Lu2MgPtO6 (P21/c, no. 14) by DFT-r2SCAN → G-modulus 79 GPa, modulus of elasticity in tension 207 GPa